DFT results

- monoclinic AlLiN4Si2 (Pc): r2SCAN net magnetic moment μ 0.0 μ_B/atom